Calculations on the first intermediate in the aqueous cleavage of the Hf-O bond of Hf(OH)3-OSi(OH)3 (a cluster model of a silicate of Hf) by HF (3 further explicit waters, etchant at 1 mol/L, a path on which the metal first binds the new group; at this point: with the bond whole and a new group other than water on the metal) with ωB97M-V/SMD//B3LYP-D4 yield a Hf-O Wiberg bond order (bond to the leaving group) of 0.70, an intrinsic atomic orbital charge on the central Hf of 1.77 e, an intrinsic atomic orbital charge on the leaving O of -0.98 e and a Hf-F Wiberg bond order (new bond) of 0.63.